β-silicon nitride [P63/m], C_N-Al_Si associate, charge +1, spin 1/2, on the N site with 3 Si at a mean 1.73 Å, about C1 symmetry, nucleus: N with 3 Si at 1.73 to 1.74 Å, 2.79 Å from the atom with the most spin / HSE06 / principal component of A(¹⁴N) with the smallest absolute value: 5.96 MHz / ¹⁴N principal hyperfine coupling constant (middle by magnitude): 6.03 MHz / largest-magnitude principal value of the ¹⁴N hyperfine tensor: 16.5 MHz / core spin-polarisation contribution to the ¹⁴N Fermi contact term: -3.30 MHz